Crystal; Case; Theory; Remark; Shortest axis of the pseudocubic unit cell [Å]; Intermediate pseudocubic lattice parameter [Å]; Longest pseudocubic lattice parameter [Å]
(Al, Ta) co-doped monoclinic Hf0.5Zr0.5O2 (P21/c) with 6.25% Al and 6.25% Ta on the cation sites; epitaxially strained to the (001) plane of the polar phase at +2% biaxial strain, in its own lowest-energy orientation, single Hf14Zr14Al2Ta2O64 SQS; DFT (PBEsol); not checked against measurements; 5.090; 5.096; 5.348
vacancy-compensated B-doped ZrO2 (monoclinic, P21/c) with 12.5% B on cation sites and 3.12% vacancies on O sites; zero stress, one Zr28B4O62 special quasirandom structure (SQS); r²SCAN+rVV10; not checked against measurements; 5.144; 5.174; 5.297
vacancy-compensated Gd-doped HfO2 (monoclinic, P21/c) with 6.25% Gd on cation sites and 1.56% vacancies on O sites; epitaxially strained to the (001) plane of the polar phase at +2% biaxial strain, in its own lowest-energy orientation, single Hf30Gd2O63 SQS; DFT (r2SCAN); not checked against measurements; 5.150; 5.164; 5.372
tetragonal Hf0.5Zr0.5O2 in P42/nmc with La at 6.25% and Sc at 6.25% of the cation sites and O vacancies at 3.12% of the O sites for charge neutrality; zero stress, one Hf14Zr14La2Sc2O62 special quasirandom structure (SQS); DFT (r2SCAN); not checked against measurements; 5.127; 5.134; 5.176